DFT results

[r²SCAN ΔSCF on r²SCAN+rVV10 geometries] clean TiN(100) slab, Ti atom (bonded to 4 Br, and to N of the surface) of intact adsorbed TiBr4, coverage 0.86 × 10¹⁴ cm⁻² (remark: its lab check passed, but had no case like this; its calibration, in a metal, may not carry over; less sure for a transition metal in a compound): core-level Ti 2p3/2 binding energy (from the Fermi level, calibrated to one measured line) = 454.73 eV